With transition-state theory on rev-vdW-DF2//r²SCAN+rVV10, we obtain for the reaction O-H* + Ru(tmm)(CO)3 → O-Ru(CO)3(tmm·H)* (Ru(tmm)(CO)3 = tricarbonyl(trimethylenemethane)ruthenium) at a full inhibitor layer of trimethoxy(propyl)silane (bound by Si(nPr)(OMe)3 + H* → SiC5H13O2* + CH4O; 2.8 per nm²), less one molecule per cell, on a-SiO2 slab with 4.1 surface OH per nm² (1.45 nm² cell, gas at 10 Pa) (remark: not checked against measurements; an unconfirmed saddle; one patch of a glass that a learned potential made; the product can fall back, so it assumes a further step that takes 1 s; the slab has a lower form; with estimated vibrations) a lg(r_net / s⁻¹) per site, competing pathways excluded, T = 150 °C of -13.9, a lg(r_net / s⁻¹) per site, competing pathways excluded, T = 250 °C of -14.0 and a lg(r_net / s⁻¹) per site, competing pathways excluded, T = 350 °C of -14.0.
With transition-state theory on rev-vdW-DF2//r²SCAN+rVV10, we obtain for the reaction Hf(OtBu)4 → Hf(OtBu)3* + OtBu* (Hf(OtBu)4 = tetrakis(tert-butoxo)hafnium) at a full inhibitor layer of 3-hexyne (bound by hexyne → C6H9* + ½ H2; 3.4 per nm²) on bare (110) face of tungsten (1.48 nm² cell, gas at 10 Pa) (remark: not checked against measurements; a surface atom is drawn up, over an unknown barrier; from a constrained structure, not a true saddle; the final products' energy is unknown; with estimated vibrations) a lg(r_net / s⁻¹) per site, competing pathways excluded, T = 150 °C of -64.4, a lg(r_net / s⁻¹) per site, competing pathways excluded, T = 250 °C of -53.5 and a lg(r_net / s⁻¹) per site, competing pathways excluded, T = 350 °C of -46.1.
With transition-state theory on rev-vdW-DF2//r²SCAN+rVV10, we obtain for the reaction RuCp2 → C10H9Ru* + H* (by C-H scission; RuCp2 = bis(cyclopentadienyl)ruthenium) at a full inhibitor layer of butanethiol (bound by BuSH → C4H9S* + ½ H2; 5.7 per nm²), less one molecule per cell, on bare (0001) face of ruthenium (1.57 nm² cell, gas at 10 Pa) (remark: not checked against measurements; an unconfirmed saddle; assumes that the H is carried off; with estimated vibrations) a lg(r_net / s⁻¹) per site, competing pathways excluded, T = 150 °C of -10.0, a lg(r_net / s⁻¹) per site, competing pathways excluded, T = 250 °C of -8.2 and a lg(r_net / s⁻¹) per site, competing pathways excluded, T = 350 °C of -6.9.
Calculations on the reaction O-H* + MoO2Cl2 → O-MoO2Cl* + HCl at a full inhibitor layer of (diethylamino)trimethylsilane (bound by SiMe3(NEt2) + H* → SiC3H9* + C4H11N; 2.7 per nm²) on amorphous Al2O3 with 7.2 OH per nm² (1.11 nm² cell, gas at 10 Pa) with transition-state theory on optB88-vdW//r²SCAN+rVV10 (remark: not checked against measurements; one patch of a glass that a learned potential made; the slab has a lower form; with estimated vibrations) yield a lg(r_net / s⁻¹) per site, competing pathways excluded, T = 250 °C of -1.9, a lg(r_net / s⁻¹) per site, competing pathways excluded, T = 400 °C of -1.8 and a lg(r_net / s⁻¹) per site, competing pathways excluded, T = 550 °C of -1.6.
With transition-state theory on ωB97M-V//r²SCAN+rVV10, we obtain for the reaction N-H* + MoO2Cl2 → N-MoO2Cl* + HCl at a full inhibitor layer of 1,2,4-triazole (bound by triazole + NH2* → C2H2N3* + NH3; 3.4 per nm²), less one molecule per cell, on a-Si3N4 surface bearing 4.3 NH2 groups and 4.3 NH groups per nm² (1.16 nm² cell, gas at 10 Pa) (remark: not checked against measurements; its edge-sharing tetrahedra may be unusually reactive; one patch of a glass that a learned potential made; the slab has a lower form; with estimated vibrations) a lg(r_net / s⁻¹) per site, competing pathways excluded, T = 250 °C of -6.2, a lg(r_net / s⁻¹) per site, competing pathways excluded, T = 400 °C of -4.0 and a lg(r_net / s⁻¹) per site, competing pathways excluded, T = 550 °C of -3.4.
With transition-state theory on rev-vdW-DF2//r²SCAN+rVV10, we obtain for the reaction [C6H13S]* + HfCl4 → Cl* + [C6H13S]HfCl3 at a full inhibitor layer of hexanethiol (bound by HexSH → C6H13S* + ½ H2; 6.1 per nm²) on bare (111) face of copper (1.48 nm² cell, gas at 10 Pa) (remark: not checked against measurements; from a constrained structure, not a true saddle; the final products' energy is unknown; with estimated vibrations) a lg(r_net / s⁻¹) per site, competing pathways excluded, T = 150 °C of -40.5, a lg(r_net / s⁻¹) per site, competing pathways excluded, T = 250 °C of -32.8 and a lg(r_net / s⁻¹) per site, competing pathways excluded, T = 350 °C of -27.5.
Calculations on the reaction Si(nPr)(OMe)3 → Si(nPr)(OMe)2* + OMe* (Si(nPr)(OMe)3 = trimethoxy(propyl)silane) on bare TiN(100) (1.16 nm² cell, gas at 10 Pa) with transition-state theory on optB88-vdW//r²SCAN+rVV10 (remark: r2SCAN+rVV10 missed its lab check on sticking probabilities; crowded by its periodic images; the product can fall back, so it assumes a further step that takes 1 s) yield a lg(r_net / s⁻¹) per site, competing pathways excluded, T = 150 °C of -0.9, a lg(r_net / s⁻¹) per site, competing pathways excluded, T = 250 °C of -0.4, a lg(r_net / s⁻¹) per site, competing pathways excluded, T = 350 °C of -1.7 and a lg(r_net / s⁻¹) per site, competing pathways excluded, T = 450 °C of -3.7.
With transition-state theory on optB88-vdW//r²SCAN+rVV10, we obtain for the reaction O-H* + HfCl4 → O-HfCl3* + HCl at a full inhibitor layer of trimethoxy(phenyl)silane (bound by SiPh(OMe)3 + H* → SiC8H11O2* + CH4O; 2.5 per nm²), less one molecule per cell, on a-HfO2 slab with 6.7 surface OH per nm² (1.19 nm² cell, gas at 10 Pa) (remark: not checked against measurements; one patch of a glass that a learned potential made; the reference layer relaxed to a lower form; with estimated vibrations) a lg(r_net / s⁻¹) per site, competing pathways excluded, T = 150 °C of -7.5, a lg(r_net / s⁻¹) per site, competing pathways excluded, T = 250 °C of -3.5 and a lg(r_net / s⁻¹) per site, competing pathways excluded, T = 350 °C of -0.9.
Calculations on the reaction MoCl5 → MoCl4* + Cl* at a full inhibitor layer of butyl(dimethylamino)dimethylsilane (bound by SiMe2(nBu)(NMe2) → SiC8H20N* + ½ H2; 2.0 per nm²), less one molecule per cell, on bare (110) face of molybdenum (1.54 nm² cell, gas at 10 Pa) with transition-state theory on r²SCAN+rVV10 (remark: not checked against measurements; from a constrained structure, not a true saddle; other bonds change too; with estimated vibrations) yield a lg(r_net / s⁻¹) per site, competing pathways excluded, T = 250 °C of 4.1, a lg(r_net / s⁻¹) per site, competing pathways excluded, T = 400 °C of 4.1 and a lg(r_net / s⁻¹) per site, competing pathways excluded, T = 550 °C of 4.0.